First-principles data

compound; symmetry; case; functional; result
Ruddlesden-Popper barium orthostannate; I4/mmm; Sn 3d5/2 core-level photoemission; hybrid DFT (HSE06); core-level-to-VBM binding energy difference 480.77 eV
TeO3; R-3c; Te 3d5/2 core level; hybrid DFT (HSE06); core-level-to-VBM binding energy difference 570.81 eV
Sc3AlO6; R-3; Sc 2p core-level photoemission, reference: scandium, in space group 194; DFT (r2SCAN); "core-level-to-VBM binding energy difference 398.35 eV; core-level shift 0.05 eV; initial-state component of the XPS chemical shift -2.70 eV; core-hole screening contribution to the binding energy shift 2.75 eV"
ordered CuGaSe1.5S0.5; C2; Ga 2p core-level photoemission, reference: gallium, in space group 64; DFT (r2SCAN); "core-level-to-VBM binding energy difference 1117.52 eV; core-level shift 1.12 eV; initial-state component of the XPS chemical shift 0.37 eV; core-hole screening contribution to the binding energy shift 0.75 eV"
Rh2O3(II)-type aluminum oxide; -; O 1s core-level photoemission, reference: IrO2, in space group 136; DFT (r2SCAN); "core-level-to-VBM binding energy difference 528.71 eV; core-level shift -1.29 eV; initial-state component of the XPS chemical shift -3.98 eV; core-hole screening contribution to the binding energy shift 2.69 eV"
scandium chromite; Pnma; Cr 2p core-level photoemission, reference: chromium, in space group 229; DFT (r2SCAN); "core-level-to-VBM binding energy difference 574.99 eV; core-level shift 0.73 eV; initial-state component of the XPS chemical shift -1.34 eV; core-hole screening contribution to the binding energy shift 2.08 eV"
rhombohedral bismuth telluride; -; Te 3d core-level photoemission, reference: NiTe2, in space group 164; DFT (r2SCAN); "core-level-to-VBM binding energy difference 572.05 eV; core-level shift -0.57 eV; initial-state component of the XPS chemical shift -0.92 eV; core-hole screening contribution to the binding energy shift 0.35 eV"
LaTaO4; Pbca; O 1s core level; hybrid DFT (HSE06); core-level-to-VBM binding energy difference 526.51 eV
Sr2Ge3O8; C2/m; Sr 3d core level, reference: strontium, in space group 225; DFT (r2SCAN); "core-level-to-VBM binding energy difference 130.88 eV; core-level shift -3.32 eV; initial-state component of the XPS chemical shift -5.24 eV; core-hole screening contribution to the binding energy shift 1.92 eV"
ordered Mg0.5Zn0.5Se; P-4m2; Se 3d core-level photoemission, reference: 2H-NbSe2, in space group 194; DFT (r2SCAN); "core-level-to-VBM binding energy difference 52.98 eV; core-level shift -0.12 eV; initial-state component of the XPS chemical shift -1.16 eV; core-hole screening contribution to the binding energy shift 1.05 eV"
corundum-type Mg4Ta2O9; -; Ta 4f core-level photoemission, reference: tantalum, in space group 229; DFT (r2SCAN); "core-level-to-VBM binding energy difference 23.38 eV; core-level shift 1.78 eV; initial-state component of the XPS chemical shift -0.41 eV; core-hole screening contribution to the binding energy shift 2.19 eV"
barium pyrovanadate; P-1; Ba 3d core-level photoemission, reference: barium, in space group 229; DFT (r2SCAN); "core-level-to-VBM binding energy difference 777.70 eV; core-level shift -2.80 eV; initial-state component of the XPS chemical shift -4.96 eV; core-hole screening contribution to the binding energy shift 2.16 eV"
TmAgSe2; P212121; Se 3d5/2 core level; hybrid DFT (HSE06); core-level-to-VBM binding energy difference 52.71 eV
strontium fluorapatite; P6_3/m; Sr 3d core-level photoemission, reference: strontium, in space group 225; DFT (r2SCAN); "core-level-to-VBM binding energy difference 131.23 eV; core-level shift -2.97 eV; initial-state component of the XPS chemical shift -5.25 eV; core-hole screening contribution to the binding energy shift 2.28 eV"
ordered MgSn0.5Si0.5P2; I-4; Sn 3d5/2 core-level photoemission; hybrid DFT (HSE06); core-level-to-VBM binding energy difference 482.22 eV
In3GaSb4; P-43m; Ga 2p3/2 core level; hybrid DFT (HSE06); core-level-to-VBM binding energy difference 1113.95 eV
orthorhombic calcium stannate; -; O 1s core-level photoemission; hybrid DFT (HSE06); core-level-to-VBM binding energy difference 526.19 eV
Ba2CaS3; Immm; Ca 2p3/2 core-level photoemission; hybrid DFT (HSE06); core-level-to-VBM binding energy difference 344.46 eV
TlCaCo2Cl8; P-1; Cl 2p3/2 core-level photoemission; r²SCAN+U; core-level-to-VBM binding energy difference 198.15 eV
pyrochlore Y2Ge2O7; Fd-3m; O 1s core level, reference: IrO2, in space group 136; DFT (r2SCAN); "core-level-to-VBM binding energy difference 528.23 eV; core-level shift -1.77 eV; initial-state component of the XPS chemical shift -3.53 eV; core-hole screening contribution to the binding energy shift 1.76 eV"
Sc3TiO6; P-1; O 1s core-level photoemission; hybrid DFT (HSE06); core-level-to-VBM binding energy difference 529.58 eV
K2TiO3; Cmcm; O 1s core level; hybrid DFT (HSE06); core-level-to-VBM binding energy difference 526.30 eV
TiNb3O6; R-3; Ti 2p core level, reference: titanium, in space group 194; DFT (r2SCAN); "core-level-to-VBM binding energy difference 456.50 eV; core-level shift 2.70 eV; initial-state component of the XPS chemical shift 2.14 eV; core-hole screening contribution to the binding energy shift 0.56 eV"
AgRhF6; P-1; F 1s core level; hybrid DFT (HSE06); core-level-to-VBM binding energy difference 680.05 eV